Computed values

WC gives HfTi₃Nb₂N₆ in P3m1 a mean density of states in a window of roughly ±0.4 eV centred on E_F of 0.414 states/eV per atom.
DFT (LDA) predicts that NbMoSe₃S in P3m1 (remark: doubtful: it includes the strain energy of another functional's geometry) has an enthalpy of formation of -0.90 eV atom⁻¹.
DFT (LDA) predicts that Bi₂CoAlO₆ in Pmm2 (remark: not the ground state) has a largest local magnetic moment (spin contribution) of 2.859 μB.
r²SCAN+rVV10 gives RuNi in P4/mmm ([001]–[100] shear strain: +4.5%) a calculated bandgap energy of 0.00 eV.